Calculated properties

C1 Cr1 N1 Zr1(11-20) surface (space group P3m1, no. 156), 6.0 Å thick film by DFT-PBEsol -> γ_surf 1.4 J/m²
ZrHf3O8 (space group Cmmm) by revPBE (remark: doubtful: it includes the strain energy of another functional's geometry) -> ΔH_f -3.3 eV per atom
hafnium orthosilicate (HfSiO4) (space group P21/c, no. 14) by DFT-PBE -> a 5.370 Å, unit-cell edge length b 4.610 Å, cell length c 5.356 Å, crystallographic density D_x 7.258 g/cm3, average nearest-neighbor distance ⟨d_NN⟩ 1.847 Å, β (conventional cell) 111.0 deg; vs experimental value: HfSiO4 (zircon type (hafnon), I41/amd): density = 6.97 g/cm³ (synthetic)
Al6As5P (space group Cm), (010) surface, 6.0 Å film by DFT-PBE -> average nearest-neighbor distance ⟨d_NN⟩ 2.433 Å, z_max − z_min of the slab's atomic positions 4.476 Å, smallest interatomic separation 2.399 Å
Ge1 Pb1 Sn2 (space group P3m1, no. 156) by DFT-PBE -> a 4.585 Å, cell length c 7.658 Å, crystallographic density D_x 6.160 g/cm3, average nearest-neighbor distance ⟨d_NN⟩ 2.768 Å, smallest interatomic separation 2.704 Å
Cl2 Li5 N1(11-20) surface (space group R-3m, no. 166), 7.2 Å thick film by r2SCAN+D3(BJ) -> ionization potential (IP) 3.5 eV
CuAu-ordered GaAs0.5P0.5 by GFN1-xTB (tight binding) -> bulk elastic modulus 63 GPa
aluminium selenide (Al2Se3) (space group Cc, no. 9), (010) slab, 13.4 Å thick film by PBE0@PBE -> conduction band minimum below the vacuum level 3.5 eV
Nb1 Te4 W1 (space group P-6m2, no. 187), neutral interstitial Nb (Nb_{i}), cell size N_atoms = 24 by r2SCAN+rVV10 -> density of states N(E) averaged over approximately E_F ± 0.4 eV 0.440 states/eV per atom
ordered Sn0.25Ge0.75(11-20) surface (space group P3m1, no. 156), H-terminated 8.3 Å slab by PBEsol+D3(BJ) -> conduction band minimum below the vacuum level 3.5 eV
Ge1 S2 Sb2 Te2 (space group R3m, no. 160), Pb replacing Sb (PbSb) (next to 3 S and 3 Te), 1-in-8 replacement by DFT (LDA) -> substitutional energy -0.5 eV
CoNiSi4 (space group P4/mmm) by PET-OMat-S (machine-learned potential) -> cell volume per atom 13 A^3/atom
Mg3F2Br4 (space group I4/mmm) by SCAN (remark: doubtful: it includes the strain energy of another functional's geometry) -> ΔH_f -2.3 eV per atom
La3YO6 (space group P3m1), (11-20) surface, 3.8 Å film by r2SCANh -> ionization potential (IP) 4.8 eV
bcc potassium metal, substitutional Sr dopant (SrK), 1-in-32 replacement by PBE+D3(BJ) -> density of states N(E) averaged over approximately E_F ± 0.4 eV 0.807 states/eV per atom
zinc-blende cuprous chloride(110) surface (space group F-43m, no. 216), 9.6 Å thick film by DFT-PBE (remark: doubtful: the cells may differ in a second way, such as a distortion that only some of them made, so their differences needn't come from the stated change) -> average nearest-neighbor distance ⟨d_NN⟩ 2.283 Å, z_max − z_min of the slab's atomic positions 8.082 Å, smallest interatomic separation 2.244 Å